Ca7CuPt2O12 (space group C2) / r2SCAN and HSE06 / stiffness matrix element C$_{44}$ 46.3 GPa / stiffness matrix element C$_{55}$ 65.9 GPa / stiffness matrix element C$_{66}$ 62.2 GPa / stiffness matrix element C$_{15}$ 27.4 GPa / stiffness matrix element C$_{25}$ -2.7 GPa / stiffness matrix element C$_{35}$ 9.2 GPa
MgCu$_2$SiSe$_2$S$_2$ (space group #5) / r2SCAN / stiffness matrix element C$_{44}$ 39.3 GPa / stiffness matrix element C$_{55}$ 25.8 GPa / stiffness matrix element C$_{66}$ 40.0 GPa / stiffness matrix element C$_{15}$ -12.8 GPa / stiffness matrix element C$_{25}$ -1.5 GPa / stiffness matrix element C$_{35}$ 7.3 GPa
LaY2ScSe6 (space group R3) / r2SCAN+rVV10 and r2SCAN / stiffness matrix element C$_{15}$ 3.2 GPa
GeAsP (space group #4) / r2SCAN+rVV10 and r2SCAN / stiffness matrix element C$_{46}$ 4.0 GPa
Cr$_2$MgGe$_4$O$_{12}$ (space group #5) / r2SCAN+U and HSE06 / stiffness matrix element C$_{46}$ -15.5 GPa
chalcopyrite zinc tin phosphide / r2SCAN / stiffness matrix element C$_{11}$ 112 GPa / stiffness matrix element C$_{12}$ 54.3 GPa / stiffness matrix element C$_{13}$ 54.4 GPa / stiffness matrix element C$_{33}$ 115 GPa / stiffness matrix element C$_{44}$ 57.2 GPa / stiffness matrix element C$_{66}$ 56.8 GPa
stannite-type CZGS / r2SCAN / stiffness matrix element C$_{11}$ 114 GPa / stiffness matrix element C$_{12}$ 69.5 GPa / stiffness matrix element C$_{13}$ 68.2 GPa / stiffness matrix element C$_{33}$ 114 GPa / stiffness matrix element C$_{44}$ 51.4 GPa / stiffness matrix element C$_{66}$ 51.5 GPa
GaFeTb$_3$S$_7$ (space group #173) / r2SCAN and HSE06 / stiffness matrix element C$_{11}$ 111 GPa / stiffness matrix element C$_{12}$ 43.2 GPa / stiffness matrix element C$_{13}$ 47.3 GPa / stiffness matrix element C$_{33}$ 107 GPa / stiffness matrix element C$_{44}$ 37.4 GPa
Fe$_4$TmBaO$_7$ (space group #4) / r2SCAN+U and HSE06 / stiffness matrix element C$_{46}$ -2.8 GPa
SbP$_5$ (space group #8) / r2SCAN+rVV10 and r2SCAN / stiffness matrix element C$_{44}$ 6.1 GPa / stiffness matrix element C$_{55}$ 9.7 GPa / stiffness matrix element C$_{66}$ 46.5 GPa / stiffness matrix element C$_{15}$ 2.4 GPa / stiffness matrix element C$_{25}$ 7.2 GPa / stiffness matrix element C$_{35}$ -3.3 GPa
WCa$_2$SrN$_4$ (space group #31) / r2SCAN / stiffness matrix element C$_{44}$ 42.5 GPa / stiffness matrix element C$_{55}$ 52.8 GPa / stiffness matrix element C$_{66}$ 28.6 GPa
Ge$_7$F$_{16}$ (space group #9) / r2SCAN+rVV10 and r2SCAN / stiffness matrix element C$_{11}$ 38.7 GPa / stiffness matrix element C$_{12}$ 11.4 GPa / stiffness matrix element C$_{13}$ 21.2 GPa / stiffness matrix element C$_{22}$ 43.0 GPa / stiffness matrix element C$_{23}$ 12.8 GPa / stiffness matrix element C$_{33}$ 47.3 GPa